AlN (aluminum nitride), Cr atom occupying an Al lattice site (Cr$_{Al}$), charge -2, spin 5/2, about C3v symmetry, nucleus: Al with 4 N at 1.82 to 1.91 Å, 3.16 Å from the atom with the most spin, mean of 3 alike | r2SCAN on HSE06 geometries (remark: the isotropic part lacks core polarization) | ²⁷Al isotropic hyperfine coupling constant 3.45 MHz | ²⁷Al anisotropic hyperfine constant b (A∥ = a + 2b) 0.49 MHz
alpha-alumina (space group R$\bar{3}$c), Tc atom occupying an Al lattice site (Tc$_{Al}$), charge 0, spin 1, about C1 symmetry, nucleus: Al with 6 O at 1.85 to 1.98 Å, 3.51 Å from the atom with the most spin | PBEsol on HSE06 geometries (remark: the isotropic part lacks core polarization) | ²⁷Al isotropic hyperfine coupling constant 7.41 MHz | ²⁷Al anisotropic hyperfine constant b (A∥ = a + 2b) 0.81 MHz